Relaxed structures from a DFT study of these cases:
- bis(acetylacetonato)dicarbonylruthenium adsorbed on Si(100)-(2×1), with one H on each dimer atom
- the reaction Si-H* + Ru(acac)2(CO)2 → Si-Ru(acac)(CO)2* + Hacac (Ru(acac)2(CO)2 = bis(acetylacetonato)dicarbonylruthenium) on Si(100)-(2×1), with one H on each dimer atom
- the reaction Ru(acac)2(CO)2 → Ru(acac)(CO)2* + acac* (opening one of the surface's Si-Si bonds; Ru(acac)2(CO)2 = bis(acetylacetonato)dicarbonylruthenium) on Si(100)-(2×1), with one H on each dimer atom
- the reaction Ru(acac)2(CO)2 → RuC12H14O6* (in which the surface's Si-Si bond parts; Ru(acac)2(CO)2 = bis(acetylacetonato)dicarbonylruthenium) on Si(100)-(2×1), with one H on each dimer atom

They can include metastable forms and reference structures, such as a clean host or a free molecule. Learned potentials proposed many of the starting structures, and made any amorphous part.

A slab (C12H62O6RuSi112), relaxed in r2SCAN+rVV10 with the first 64 atoms held:
193
Lattice="15.3747 0 0 0 15.3747 0 0 0 32.5" pbc="T T F"
H 1.14 0 6.006
H 2.704 0 6.006
H 4.983 0 6.006
H 6.548 0 6.006
H 8.827 0 6.006
H 10.392 0 6.006
H 12.67 0 6.006
H 14.235 0 6.006
H 1.136 3.844 6
H 2.707 3.844 6
H 4.98 3.844 6
H 6.551 3.844 6
H 8.824 3.844 6
H 10.394 3.844 6
H 12.668 3.844 6
H 14.238 3.844 6
H 1.14 7.687 6.006
H 2.704 7.687 6.006
H 4.983 7.687 6.006
H 6.548 7.687 6.006
H 8.827 7.687 6.006
H 10.392 7.687 6.006
H 12.67 7.687 6.006
H 14.235 7.687 6.006
H 1.136 11.531 6
H 2.707 11.531 6
H 4.98 11.531 6
H 6.551 11.531 6
H 8.824 11.531 6
H 10.394 11.531 6
H 12.668 11.531 6
H 14.238 11.531 6
Si 0 0 6.928
Si 3.844 0 6.928
Si 7.687 0 6.928
Si 11.531 0 6.928
Si 0 3.844 6.928
Si 3.844 3.844 6.928
Si 7.687 3.844 6.928
Si 11.531 3.844 6.928
Si 0 7.687 6.928
Si 3.844 7.687 6.928
Si 7.687 7.687 6.928
Si 11.531 7.687 6.928
Si 0 11.531 6.928
Si 3.844 11.531 6.928
Si 7.687 11.531 6.928
Si 11.531 11.531 6.928
Si 0 1.922 8.287
Si 3.844 1.922 8.287
Si 7.687 1.922 8.287
Si 11.531 1.922 8.287
Si 0 5.766 8.287
Si 3.844 5.766 8.287
Si 7.687 5.766 8.287
Si 11.531 5.766 8.287
Si 0 9.609 8.287
Si 3.844 9.609 8.287
Si 7.687 9.609 8.287
Si 11.531 9.609 8.287
Si 0 13.453 8.287
Si 3.844 13.453 8.287
Si 7.687 13.453 8.287
Si 11.531 13.453 8.287
Si 1.923 1.956 9.646
Si 5.764 1.956 9.647
Si 9.61 1.957 9.643
Si 13.452 1.957 9.644
Si 1.923 5.731 9.646
Si 5.765 5.731 9.647
Si 9.609 5.733 9.644
Si 13.453 5.732 9.645
Si 1.922 9.641 9.644
Si 5.765 9.641 9.644
Si 9.61 9.641 9.642
Si 13.452 9.641 9.643
Si 1.922 13.421 9.644
Si 5.765 13.421 9.645
Si 9.61 13.42 9.642
Si 13.452 13.42 9.643
Si 1.924 0 10.92
Si 5.762 0.001 10.921
Si 9.611 0.001 10.913
Si 13.451 0.001 10.915
Si 1.923 7.687 10.919
Si 5.764 7.687 10.919
Si 9.609 7.687 10.918
Si 13.454 7.687 10.918
Si 1.927 3.844 11.092
Si 5.76 3.843 11.093
Si 9.607 3.845 11.088
Si 13.455 3.844 11.088
Si 1.922 11.531 11.083
Si 5.765 11.531 11.083
Si 9.612 11.53 11.081
Si 13.451 11.53 11.081
Si 3.842 0.001 12.244
Si 7.69 0.003 12.226
Si 11.531 0 12.232
Si 15.373 0.002 12.228
Si 0.001 7.687 12.234
Si 3.844 7.685 12.237
Si 7.688 7.688 12.233
Si 11.531 7.687 12.234
Si 0.003 3.844 12.491
Si 3.843 3.843 12.506
Si 7.685 3.846 12.49
Si 11.531 3.845 12.487
Si 3.843 11.531 12.483
Si 7.691 11.529 12.478
Si 11.531 11.53 12.485
Si 15.372 11.529 12.479
Si 0.005 1.81 13.727
Si 3.84 1.807 13.748
Si 7.685 1.811 13.725
Si 11.531 1.813 13.725
Si 0.004 5.877 13.731
Si 3.844 5.881 13.741
Si 7.685 5.879 13.731
Si 11.531 5.876 13.729
Si -0.001 9.503 13.724
Si 3.843 9.504 13.722
Si 7.69 9.504 13.723
Si 11.531 9.5 13.726
Si 3.843 13.554 13.731
Si 7.693 13.56 13.71
Si 11.531 13.561 13.727
Si 15.37 13.56 13.713
Si 9.608 1.202 14.942
Si 13.454 1.204 14.941
Si 9.609 6.485 14.947
Si 13.454 6.485 14.947
Si 1.921 8.901 14.943
Si 5.767 8.904 14.941
Si 9.609 8.894 14.945
Si 13.454 8.893 14.945
Si 1.911 14.161 14.938
Si 5.778 14.159 14.934
Si 9.607 14.169 14.942
Si 13.455 14.17 14.942
Si 1.914 1.19 14.962
Si 5.772 1.188 14.95
Si 1.921 6.495 14.955
Si 5.768 6.499 14.954
H 9.611 1.734 16.338
H 13.448 1.739 16.336
O 3.893 3.865 16.282
H 9.609 5.952 16.342
H 13.453 5.952 16.342
H 1.92 9.444 16.335
H 5.768 9.446 16.333
H 9.609 9.43 16.339
H 13.454 9.429 16.339
H 1.877 13.609 16.325
H 5.815 13.609 16.32
H 9.6 13.634 16.337
H 13.459 13.636 16.338
H 1.879 1.698 16.363
H 5.805 1.7 16.35
H 1.904 5.98 16.356
H 5.789 5.989 16.356
C 3.852 3.441 17.35
H 3.684 13.745 17.725
O 3.631 0.815 18.612
H 14.851 1.352 18.582
H 8.317 2.349 18.591
C 4.184 13.921 18.679
H 5.029 13.244 18.777
C 4.584 15.362 18.783
O 1.712 2.717 18.965
C 5.915 0.315 19.058
Ru 3.755 2.821 19.087
H 14.547 2.996 19.116
H 6.615 14.868 19.121
C 6.44 1.6 19.241
O 5.798 2.699 19.267
C 7.922 1.764 19.425
C 14.92 2.024 19.442
H 8.442 0.81 19.467
H 3.453 13.707 19.463
C 3.744 4.586 19.671
C 0.988 2.144 19.841
O 3.739 5.674 20.033
H 14.297 1.639 20.246
H 8.114 2.333 20.336
O 3.744 2.072 21.014
C 1.401 1.637 21.079
C 2.701 1.634 21.596
H 0.631 1.204 21.701
H 3.692 0.272 22.892
C 2.947 1.066 22.965
H 2.041 0.676 23.423
H 3.372 1.843 23.602

A slab (C12H62O6RuSi112), relaxed in r2SCAN+rVV10 with the first 64 atoms held:
193
Lattice="15.3747 0 0 0 15.3747 0 0 0 32.5" pbc="T T F"
H 1.14 0 6.005
H 2.704 0 6.005
H 4.983 0 6.005
H 6.548 0 6.005
H 8.827 0 6.005
H 10.392 0 6.005
H 12.671 0 6.005
H 14.235 0 6.005
H 1.137 3.844 6
H 2.707 3.844 6
H 4.98 3.844 6
H 6.551 3.844 6
H 8.824 3.844 6
H 10.395 3.844 6
H 12.668 3.844 6
H 14.238 3.844 6
H 1.14 7.687 6.005
H 2.704 7.687 6.005
H 4.983 7.687 6.005
H 6.548 7.687 6.005
H 8.827 7.687 6.005
H 10.392 7.687 6.005
H 12.671 7.687 6.005
H 14.235 7.687 6.005
H 1.137 11.531 6
H 2.707 11.531 6
H 4.98 11.531 6
H 6.551 11.531 6
H 8.824 11.531 6
H 10.395 11.531 6
H 12.668 11.531 6
H 14.238 11.531 6
Si 0 0 6.928
Si 3.844 0 6.928
Si 7.687 0 6.928
Si 11.531 0 6.928
Si 0 3.844 6.928
Si 3.844 3.844 6.928
Si 7.687 3.844 6.928
Si 11.531 3.844 6.928
Si 0 7.687 6.928
Si 3.844 7.687 6.928
Si 7.687 7.687 6.928
Si 11.531 7.687 6.928
Si 0 11.531 6.928
Si 3.844 11.531 6.928
Si 7.687 11.531 6.928
Si 11.531 11.531 6.928
Si 0 1.922 8.287
Si 3.844 1.922 8.287
Si 7.687 1.922 8.287
Si 11.531 1.922 8.287
Si 0 5.766 8.287
Si 3.844 5.766 8.287
Si 7.687 5.766 8.287
Si 11.531 5.766 8.287
Si 0 9.609 8.287
Si 3.844 9.609 8.287
Si 7.687 9.609 8.287
Si 11.531 9.609 8.287
Si 0 13.453 8.287
Si 3.844 13.453 8.287
Si 7.687 13.453 8.287
Si 11.531 13.453 8.287
Si 1.922 1.955 9.642
Si 5.766 1.955 9.643
Si 9.609 1.955 9.642
Si 13.453 1.954 9.644
Si 1.922 5.734 9.644
Si 5.766 5.733 9.643
Si 9.609 5.733 9.643
Si 13.452 5.734 9.644
Si 1.922 9.643 9.645
Si 5.765 9.643 9.644
Si 9.609 9.642 9.643
Si 13.453 9.643 9.645
Si 1.922 13.418 9.645
Si 5.765 13.419 9.644
Si 9.609 13.419 9.644
Si 13.453 13.419 9.645
Si 1.923 0.001 10.915
Si 5.765 0.001 10.917
Si 9.608 0.001 10.915
Si 13.454 0 10.919
Si 1.92 7.688 10.92
Si 5.765 7.687 10.917
Si 9.609 7.688 10.918
Si 13.454 7.688 10.919
Si 1.923 3.844 11.083
Si 5.768 3.844 11.083
Si 9.608 3.844 11.083
Si 13.451 3.844 11.084
Si 1.919 11.53 11.089
Si 5.762 11.531 11.087
Si 9.61 11.53 11.086
Si 13.458 11.53 11.09
Si 0.004 0 12.232
Si 3.844 0 12.233
Si 7.687 0.001 12.232
Si 11.529 0.001 12.23
Si -0.001 7.69 12.239
Si 3.843 7.688 12.234
Si 7.687 7.687 12.233
Si 11.531 7.687 12.234
Si 0 3.845 12.482
Si 3.846 3.844 12.482
Si 7.688 3.843 12.487
Si 11.528 3.843 12.484
Si 0.002 11.529 12.5
Si 3.841 11.531 12.492
Si 7.686 11.53 12.484
Si 11.533 11.528 12.486
Si 0.002 1.817 13.72
Si 3.846 1.816 13.722
Si 7.688 1.812 13.728
Si 11.529 1.814 13.725
Si 0 5.871 13.724
Si 3.845 5.872 13.723
Si 7.687 5.875 13.728
Si 11.529 5.872 13.725
Si 0 9.496 13.743
Si 3.84 9.498 13.73
Si 7.685 9.5 13.726
Si 11.534 9.499 13.73
Si 0.009 13.567 13.73
Si 3.839 13.565 13.73
Si 7.685 13.561 13.722
Si 11.532 13.562 13.72
Si 1.924 1.214 14.941
Si 5.765 1.204 14.945
Si 9.61 1.198 14.947
Si 13.455 1.209 14.938
Si 1.923 6.472 14.943
Si 5.764 6.482 14.946
Si 9.609 6.484 14.946
Si 13.451 6.474 14.944
Si 5.764 8.89 14.947
Si 9.608 8.893 14.943
Si 5.765 14.171 14.944
Si 9.608 14.163 14.939
Si 13.454 14.18 14.928
Si 1.924 8.877 14.955
Si 13.449 8.88 14.955
Si 1.925 14.185 14.958
H 5.764 1.739 16.34
H 9.611 1.729 16.345
H 13.454 1.741 16.335
H 1.925 1.761 16.332
H 1.925 5.931 16.335
H 5.765 5.946 16.34
H 13.449 5.935 16.337
H 9.61 5.951 16.342
H 5.767 9.424 16.342
H 9.605 9.431 16.337
O 0.024 11.517 16.296
H 5.769 13.637 16.34
H 9.6 13.615 16.328
H 13.448 13.653 16.318
H 1.943 9.389 16.356
H 13.428 9.394 16.357
H 1.942 13.679 16.36
C 15.175 11.772 17.395
H 11.777 15.216 17.541
H 11.5 9.14 18.43
C 11.513 14.812 18.523
H 10.436 14.671 18.569
H 10.509 12.371 18.691
C 12.274 13.538 18.745
C 11.581 12.325 18.817
O 13.534 13.687 18.843
H 1.516 0.876 18.983
H 10.164 10.145 19.035
C 12.124 11.062 19.09
O 0.87 13.67 19.13
C 11.207 9.876 19.183
Ru 14.869 12.152 19.177
H 11.827 0.177 19.261
O 13.349 10.777 19.288
H 2.89 15.207 19.306
C 0.758 10.863 19.627
C 1.98 0.244 19.745
O 1.533 10.065 19.906
C 1.035 14.501 20.08
H 11.331 9.403 20.158
H 2.228 0.853 20.61
O 14.408 12.546 21.153
C 0.432 14.468 21.344
C 14.878 13.53 21.808
H 0.712 15.254 22.03
H 13.259 13.718 23.172
C 14.348 13.653 23.208
H 14.748 14.518 23.731
H 14.594 12.747 23.764

A slab (C7H54O4RuSi112), relaxed in r2SCAN+rVV10 with the first 64 atoms held:
178
Lattice="15.3747 0 0 0 15.3747 0 0 0 32.5" pbc="T T F"
H 1.14 0 6.005
H 2.704 0 6.005
H 4.983 0 6.005
H 6.548 0 6.005
H 8.827 0 6.005
H 10.392 0 6.005
H 12.671 0 6.005
H 14.235 0 6.005
H 1.137 3.844 6
H 2.707 3.844 6
H 4.98 3.844 6
H 6.551 3.844 6
H 8.824 3.844 6
H 10.395 3.844 6
H 12.668 3.844 6
H 14.238 3.844 6
H 1.14 7.687 6.005
H 2.704 7.687 6.005
H 4.983 7.687 6.005
H 6.548 7.687 6.005
H 8.827 7.687 6.005
H 10.392 7.687 6.005
H 12.671 7.687 6.005
H 14.235 7.687 6.005
H 1.137 11.531 6
H 2.707 11.531 6
H 4.98 11.531 6
H 6.551 11.531 6
H 8.824 11.531 6
H 10.395 11.531 6
H 12.668 11.531 6
H 14.238 11.531 6
Si 0 0 6.928
Si 3.844 0 6.928
Si 7.687 0 6.928
Si 11.531 0 6.928
Si 0 3.844 6.928
Si 3.844 3.844 6.928
Si 7.687 3.844 6.928
Si 11.531 3.844 6.928
Si 0 7.687 6.928
Si 3.844 7.687 6.928
Si 7.687 7.687 6.928
Si 11.531 7.687 6.928
Si 0 11.531 6.928
Si 3.844 11.531 6.928
Si 7.687 11.531 6.928
Si 11.531 11.531 6.928
Si 0 1.922 8.287
Si 3.844 1.922 8.287
Si 7.687 1.922 8.287
Si 11.531 1.922 8.287
Si 0 5.766 8.287
Si 3.844 5.766 8.287
Si 7.687 5.766 8.287
Si 11.531 5.766 8.287
Si 0 9.609 8.287
Si 3.844 9.609 8.287
Si 7.687 9.609 8.287
Si 11.531 9.609 8.287
Si 0 13.453 8.287
Si 3.844 13.453 8.287
Si 7.687 13.453 8.287
Si 11.531 13.453 8.287
Si 1.922 1.954 9.642
Si 5.765 1.952 9.644
Si 9.609 1.954 9.64
Si 13.454 1.952 9.644
Si 1.922 5.737 9.644
Si 5.765 5.734 9.643
Si 9.609 5.734 9.64
Si 13.453 5.734 9.643
Si 1.922 9.645 9.647
Si 5.765 9.643 9.645
Si 9.609 9.643 9.644
Si 13.453 9.643 9.645
Si 1.922 13.417 9.647
Si 5.765 13.417 9.646
Si 9.609 13.417 9.643
Si 13.454 13.418 9.646
Si 1.922 -0.001 10.917
Si 9.609 -0.002 10.911
Si 1.922 7.691 10.921
Si 5.764 7.688 10.919
Si 9.609 7.687 10.915
Si 13.454 7.688 10.918
Si 5.762 15.371 10.921
Si 13.456 15.372 10.92
Si 1.922 3.845 11.079
Si 5.766 3.844 11.08
Si 9.609 3.845 11.075
Si 13.452 3.844 11.08
Si 1.922 11.531 11.098
Si 5.762 11.53 11.092
Si 9.609 11.53 11.089
Si 13.456 11.53 11.091
Si 0.006 0.001 12.238
Si 3.837 0 12.239
Si 0 7.694 12.238
Si 3.844 7.694 12.238
Si 7.688 7.687 12.23
Si 11.53 7.687 12.23
Si 7.69 15.372 12.227
Si 11.529 15.373 12.227
Si 0 3.846 12.477
Si 3.843 3.846 12.477
Si 7.691 3.845 12.475
Si 11.528 3.845 12.476
Si -0.001 11.533 12.504
Si 3.844 11.533 12.504
Si 7.686 11.53 12.491
Si 11.532 11.53 12.49
Si 0.003 1.821 13.721
Si 3.841 1.821 13.72
Si 7.693 1.817 13.711
Si 11.527 1.817 13.713
Si -0.001 5.871 13.719
Si 3.845 5.871 13.719
Si 7.69 5.87 13.719
Si 11.528 5.87 13.719
Si 3.847 9.498 13.746
Si 7.686 9.496 13.728
Si 11.532 9.496 13.728
Si 15.371 9.498 13.746
Si 0.009 13.57 13.742
Si 3.836 13.568 13.744
Si 7.687 13.565 13.726
Si 11.532 13.566 13.726
Si 1.923 1.217 14.943
Si 5.77 1.217 14.925
Si 9.61 1.207 14.938
Si 13.449 1.217 14.928
Si 1.922 6.47 14.939
Si 5.768 6.471 14.938
Si 9.609 6.479 14.941
Si 13.45 6.471 14.937
Si 9.609 8.887 14.944
Si 5.77 14.188 14.947
Si 9.61 14.174 14.943
Si 13.449 14.188 14.945
Si 1.922 8.875 14.955
Si 5.773 8.876 14.954
Si 13.446 8.876 14.954
Si 1.922 14.167 15.009
H 9.609 1.748 16.331
H 1.925 1.796 16.32
H 5.788 1.77 16.312
H 13.434 1.766 16.317
H 1.922 5.928 16.332
H 5.769 5.928 16.33
H 9.609 5.941 16.334
H 13.45 5.928 16.329
H 9.609 9.419 16.34
H 9.61 13.645 16.34
H 5.794 13.686 16.35
H 13.423 13.683 16.348
H 1.922 9.38 16.358
H 5.798 9.381 16.356
H 13.42 9.38 16.356
O 3.989 11.498 16.709
O 15.232 11.497 16.677
C 0.642 12.309 16.895
C 3.201 12.308 16.922
Ru 1.917 13.578 17.304
O 0.492 14.908 17.968
O 3.319 14.879 18.052
H 4.894 1.68 18.336
H 14.728 2.277 18.454
C 0.657 0.602 18.645
C 3.133 0.571 18.736
H 13.905 0.742 18.781
C 1.891 1.122 19.045
C 14.78 1.342 19.017
C 4.387 1.245 19.201
H 5.064 0.503 19.626
H 1.879 2.035 19.626
H 4.189 2.031 19.926
H 14.784 1.601 20.076

A slab (C7H54O4RuSi112), relaxed in r2SCAN+rVV10 with the first 64 atoms held:
178
Lattice="15.3747 0 0 0 15.3747 0 0 0 32.5" pbc="T T F"
H 1.14 0 6.005
H 2.704 0 6.005
H 4.983 0 6.005
H 6.548 0 6.005
H 8.827 0 6.005
H 10.392 0 6.005
H 12.67 0 6.005
H 14.235 0 6.005
H 1.136 3.844 6
H 2.707 3.844 6
H 4.98 3.844 6
H 6.551 3.844 6
H 8.824 3.844 6
H 10.394 3.844 6
H 12.668 3.844 6
H 14.238 3.844 6
H 1.14 7.687 6.005
H 2.704 7.687 6.005
H 4.983 7.687 6.005
H 6.548 7.687 6.005
H 8.827 7.687 6.005
H 10.392 7.687 6.005
H 12.67 7.687 6.005
H 14.235 7.687 6.005
H 1.136 11.531 6
H 2.707 11.531 6
H 4.98 11.531 6
H 6.551 11.531 6
H 8.824 11.531 6
H 10.394 11.531 6
H 12.668 11.531 6
H 14.238 11.531 6
Si 0 0 6.928
Si 3.844 0 6.928
Si 7.687 0 6.928
Si 11.531 0 6.928
Si 0 3.844 6.928
Si 3.844 3.844 6.928
Si 7.687 3.844 6.928
Si 11.531 3.844 6.928
Si 0 7.687 6.928
Si 3.844 7.687 6.928
Si 7.687 7.687 6.928
Si 11.531 7.687 6.928
Si 0 11.531 6.928
Si 3.844 11.531 6.928
Si 7.687 11.531 6.928
Si 11.531 11.531 6.928
Si 0 1.922 8.287
Si 3.844 1.922 8.287
Si 7.687 1.922 8.287
Si 11.531 1.922 8.287
Si 0 5.766 8.287
Si 3.844 5.766 8.287
Si 7.687 5.766 8.287
Si 11.531 5.766 8.287
Si 0 9.609 8.287
Si 3.844 9.609 8.287
Si 7.687 9.609 8.287
Si 11.531 9.609 8.287
Si 0 13.453 8.287
Si 3.844 13.453 8.287
Si 7.687 13.453 8.287
Si 11.531 13.453 8.287
Si 1.922 1.954 9.643
Si 5.765 1.952 9.645
Si 9.609 1.954 9.64
Si 13.454 1.952 9.644
Si 1.922 5.737 9.644
Si 5.765 5.735 9.643
Si 9.609 5.735 9.64
Si 13.453 5.735 9.643
Si 1.922 9.646 9.647
Si 5.765 9.644 9.646
Si 9.609 9.643 9.644
Si 13.453 9.644 9.646
Si 1.922 13.417 9.647
Si 5.764 13.418 9.646
Si 9.609 13.416 9.642
Si 13.454 13.418 9.646
Si 1.922 -0.001 10.917
Si 1.922 7.691 10.922
Si 5.764 7.689 10.919
Si 9.609 7.688 10.915
Si 13.454 7.689 10.919
Si 5.761 15.372 10.922
Si 9.609 15.373 10.91
Si 13.457 15.372 10.921
Si 1.922 3.846 11.079
Si 5.766 3.844 11.08
Si 9.609 3.846 11.075
Si 13.453 3.844 11.08
Si 1.922 11.531 11.098
Si 5.762 11.531 11.092
Si 9.609 11.53 11.089
Si 13.456 11.531 11.092
Si 0.007 0.001 12.24
Si 3.837 0.001 12.241
Si 0 7.694 12.239
Si 3.844 7.694 12.239
Si 7.688 7.687 12.231
Si 11.53 7.687 12.231
Si 7.69 15.372 12.226
Si 11.528 15.372 12.226
Si 0.001 3.847 12.478
Si 3.843 3.847 12.478
Si 7.691 3.846 12.475
Si 11.527 3.846 12.475
Si 0 11.534 12.505
Si 3.844 11.534 12.505
Si 7.686 11.531 12.491
Si 11.532 11.531 12.491
Si 0.005 1.822 13.722
Si 3.839 1.822 13.722
Si 7.694 1.817 13.709
Si 11.525 1.817 13.71
Si -0.001 5.872 13.72
Si 3.844 5.871 13.72
Si 7.69 5.871 13.719
Si 11.528 5.871 13.719
Si 3.847 9.498 13.746
Si 7.686 9.496 13.728
Si 11.532 9.496 13.728
Si 15.371 9.499 13.746
Si 0.009 13.57 13.745
Si 3.834 13.57 13.746
Si 7.686 13.566 13.726
Si 11.532 13.566 13.726
Si 1.922 1.218 14.948
Si 5.771 1.218 14.923
Si 9.609 1.208 14.937
Si 13.448 1.218 14.923
Si 1.922 6.47 14.94
Si 5.768 6.471 14.938
Si 9.609 6.48 14.941
Si 13.45 6.471 14.938
Si 9.609 8.888 14.945
Si 5.77 14.19 14.947
Si 9.609 14.175 14.943
Si 13.448 14.189 14.946
Si 1.922 8.875 14.955
Si 5.772 8.877 14.955
Si 13.446 8.877 14.955
Si 1.921 14.168 15.014
H 9.609 1.75 16.329
H 1.921 1.794 16.326
H 5.793 1.773 16.309
H 13.426 1.774 16.309
H 1.922 5.929 16.333
H 5.769 5.928 16.33
H 9.609 5.941 16.335
H 13.449 5.928 16.33
H 9.609 9.419 16.34
H 9.609 13.646 16.34
H 13.423 13.688 16.35
H 1.922 9.381 16.359
H 5.797 9.382 16.356
H 13.42 9.382 16.356
H 5.797 13.689 16.35
O 3.986 11.508 16.683
O 15.232 11.5 16.691
C 0.642 12.313 16.911
C 3.198 12.317 16.907
Ru 1.919 13.583 17.31
O 0.507 14.886 18.042
O 3.331 14.891 18.034
H 14.278 1.638 18.3
H 4.895 1.702 18.285
C 0.681 0.57 18.737
C 3.158 0.574 18.73
C 1.92 1.108 19.091
C 14.795 1.247 19.179
C 4.418 1.259 19.162
H 5.114 0.522 19.563
H 14.13 0.514 19.638
H 1.92 2.01 19.686
H 4.234 2.04 19.896
H 14.985 2.063 19.873

A slab (C12H62O6RuSi112), relaxed in r2SCAN+rVV10 with the first 64 atoms held:
193
Lattice="15.3747 0 0 0 15.3747 0 0 0 32.5" pbc="T T F"
H 1.14 0 6.006
H 2.704 0 6.006
H 4.983 0 6.006
H 6.548 0 6.006
H 8.827 0 6.006
H 10.392 0 6.006
H 12.67 0 6.006
H 14.235 0 6.006
H 1.136 3.844 6
H 2.707 3.844 6
H 4.98 3.844 6
H 6.551 3.844 6
H 8.824 3.844 6
H 10.394 3.844 6
H 12.668 3.844 6
H 14.238 3.844 6
H 1.14 7.687 6.006
H 2.704 7.687 6.006
H 4.983 7.687 6.006
H 6.548 7.687 6.006
H 8.827 7.687 6.006
H 10.392 7.687 6.006
H 12.67 7.687 6.006
H 14.235 7.687 6.006
H 1.136 11.531 6
H 2.707 11.531 6
H 4.98 11.531 6
H 6.551 11.531 6
H 8.824 11.531 6
H 10.394 11.531 6
H 12.668 11.531 6
H 14.238 11.531 6
Si 0 0 6.928
Si 3.844 0 6.928
Si 7.687 0 6.928
Si 11.531 0 6.928
Si 0 3.844 6.928
Si 3.844 3.844 6.928
Si 7.687 3.844 6.928
Si 11.531 3.844 6.928
Si 0 7.687 6.928
Si 3.844 7.687 6.928
Si 7.687 7.687 6.928
Si 11.531 7.687 6.928
Si 0 11.531 6.928
Si 3.844 11.531 6.928
Si 7.687 11.531 6.928
Si 11.531 11.531 6.928
Si 0 1.922 8.287
Si 3.844 1.922 8.287
Si 7.687 1.922 8.287
Si 11.531 1.922 8.287
Si 0 5.766 8.287
Si 3.844 5.766 8.287
Si 7.687 5.766 8.287
Si 11.531 5.766 8.287
Si 0 9.609 8.287
Si 3.844 9.609 8.287
Si 7.687 9.609 8.287
Si 11.531 9.609 8.287
Si 0 13.453 8.287
Si 3.844 13.453 8.287
Si 7.687 13.453 8.287
Si 11.531 13.453 8.287
Si 13.452 1.959 9.64
Si 1.921 5.736 9.641
Si 9.611 5.729 9.64
Si 13.451 5.729 9.643
Si 1.92 9.647 9.638
Si 5.762 9.638 9.638
Si 9.616 9.624 9.626
Si 13.454 9.631 9.639
Si 5.762 13.43 9.648
Si 9.604 13.439 9.649
Si 13.453 13.412 9.633
Si 1.929 1.945 9.66
Si 9.605 1.947 9.654
Si 5.763 1.961 9.651
Si 5.765 5.727 9.651
Si 1.931 13.447 9.659
Si 5.75 0.012 10.935
Si 1.915 7.693 10.909
Si 5.762 7.687 10.917
Si 9.611 7.68 10.914
Si 13.452 7.68 10.919
Si 13.454 15.369 10.892
Si 1.972 0.011 10.987
Si 9.571 0.009 10.966
Si 9.643 11.515 11.032
Si 1.914 3.849 11.081
Si 5.763 3.841 11.107
Si 9.612 3.845 11.084
Si 13.445 3.844 11.089
Si 1.917 11.54 11.068
Si 5.754 11.529 11.066
Si 13.465 11.52 11.066
Si -0.001 7.684 12.234
Si 3.833 7.705 12.223
Si 7.689 7.679 12.227
Si 11.529 7.675 12.235
Si 11.538 15.366 12.215
Si 15.368 15.369 12.215
Si 7.621 0.025 12.302
Si 3.909 0.036 12.362
Si 7.723 11.493 12.387
Si 7.703 3.845 12.497
Si 11.524 3.835 12.497
Si 15.367 3.844 12.482
Si 3.824 3.855 12.495
Si 0.001 11.528 12.473
Si 11.548 11.513 12.455
Si 3.826 11.558 12.47
Si 7.722 13.476 13.64
Si 11.529 1.788 13.722
Si 15.366 1.803 13.696
Si 0.001 5.873 13.731
Si 3.832 5.896 13.716
Si 7.684 5.879 13.737
Si 11.522 5.87 13.741
Si -0.001 9.502 13.72
Si 3.828 9.531 13.701
Si 7.699 9.516 13.685
Si 11.536 9.498 13.713
Si 11.559 13.537 13.683
Si 0.003 13.557 13.704
Si 7.666 1.848 13.811
Si 3.846 1.885 13.85
Si 3.844 13.546 13.8
Si 9.621 1.113 14.927
Si 13.456 1.191 14.93
Si 13.451 6.484 14.947
Si 5.753 6.559 14.901
Si 1.923 8.904 14.94
Si 5.765 8.945 14.888
Si 9.606 8.915 14.925
Si 13.453 8.893 14.94
Si 9.624 14.093 14.874
Si 13.459 14.158 14.927
Si 1.868 1.2 14.977
Si 1.921 6.496 14.95
Si 9.598 6.51 14.952
Si 5.853 13.253 15.016
Si 1.888 14.168 14.971
Si 5.771 2.021 15.246
H 5.791 11.849 15.528
H 5.878 3.787 15.754
H 1.661 1.735 16.342
H 13.459 1.723 16.328
H 1.931 5.964 16.345
H 13.453 5.956 16.345
H 5.713 6.156 16.321
H 1.923 9.448 16.331
H 5.777 9.445 16.296
H 13.447 9.432 16.333
H 9.598 9.463 16.316
H 1.8 13.599 16.346
H 9.633 13.553 16.267
H 13.449 13.614 16.319
H 9.732 1.437 16.368
H 9.585 6.021 16.36
O 6.197 14.188 16.366
O 3.848 0.091 16.763
H 10.498 3.694 16.786
O 8.077 3.264 17.088
Ru 5.985 3.087 17.304
C 4.154 3.122 17.511
H 7.292 12.088 17.548
O 3.028 3.258 17.707
C 6.056 13.818 17.653
C 10.289 3.545 17.844
C 3.959 15.116 17.937
C 8.891 3.021 18.032
H 8.103 13.536 18.114
C 7.166 12.976 18.174
H 11.033 2.882 18.283
H 10.366 4.517 18.341
C 6.104 4.73 18.314
C 5.02 14.242 18.407
H 2.159 0.747 18.524
O 6.106 5.764 18.805
C 2.992 0.223 18.984
O 6.261 1.891 18.994
C 8.603 2.318 19.213
H 6.991 12.667 19.203
H 5.009 13.952 19.45
C 7.382 1.739 19.575
H 2.631 14.762 19.588
H 3.518 0.906 19.658
H 9.436 2.142 19.879
H 7.225 15.165 20.402
C 7.337 0.816 20.762
H 8.24 0.877 21.365
H 6.463 1.043 21.373
